Computed values

* Ba<sub>2</sub>RuZnO<sub>6</sub> [Fm-3m, no. 225], uniaxial ε_[111] = +2%, ε<sub>⊥</sub> = 0: GGA-PBEsol (remark: not the ground state) magnetic moment 0.2 μB per atom
* V<sub>2</sub>MoS<sub>5</sub>Te [P3m1, no. 156]: PBEsol+SOC magnetic moment 0.2 μB per atom